We ran r2SCAN with HSE06 band edges on Mg replacing Ga (Mg_Ga) in rhombohedral CdGa4P4S (R3m, #160) (3a (0, 0, 0.59)) and found that its transition level above valence band (0/-1) is 0.06 eV and its transition level below conduction band (0/-1) is 2.30 eV.
We ran HSE on a Zn-site vacancy (V_Zn) in tetragonal ordered Cd0.5Zn0.5S (P-4m2, #115) (remark: further charges may be stable) and found that its transition level above valence band (+2/0) is 0.64 eV, its transition level below conduction band (+2/0) is 1.90 eV, its transition level above valence band (0/-2) is 1.07 eV and its transition level below conduction band (0/-2) is 1.47 eV.
When a F-site vacancy (V_F) in tetragonal BaAgSeF (P4/nmm, #129) is calculated with DD-RSH-CAM, the transition level above valence band (+1/0) is 2.59 eV and the transition level below conduction band (+1/0) is 0.43 eV.
We ran r2SCAN with HSE06 band edges on Pr replacing Zn (Pr_Zn) in monoclinic ZnTi(BO3)2 (P21/c, #14) (remark: further charges may be stable; 4f levels left out) and found that its transition level above valence band (+1/0) is 3.46 eV and its transition level below conduction band (+1/0) is 0.92 eV.
When interstitial Ga in monoclinic GaAlO3 (C2/m) is calculated with r2SCAN with HSE06 band edges (remark: further charges may be stable), the transition level above valence band (+3/+1) is 3.34 eV and the transition level below conduction band (+3/+1) is 1.79 eV.
When a Cs-site vacancy (V_Cs) in cubic Cs2NaErCl6 (Fm-3m, #225) is calculated with r2SCAN+rVV10 with HSE06 band edges (remark: further charges may be stable; 4f levels left out), the transition level above valence band (0/-1) is 1.45 eV and the transition level below conduction band (0/-1) is 5.26 eV.
When Cr replacing Mg (Cr_Mg) in monoclinic Mg6SeS5 (C2/m, #12) (Wyckoff position 4i (0.26, 0, 0.75)) is calculated with HSE, the transition level above valence band (+1/0) is 1.55 eV, the transition level below conduction band (+1/0) is 1.98 eV, the transition level above valence band (0/-1) is 3.01 eV and the transition level below conduction band (0/-1) is 0.53 eV.
When a Cl-site vacancy (V_Cl) in orthorhombic CdSbS2Cl (Pnma, #62) is calculated with DD-RSH-CAM (remark: further charges may be stable), the transition level above valence band (+1/-1) is 2.05 eV and the transition level below conduction band (+1/-1) is 0.60 eV.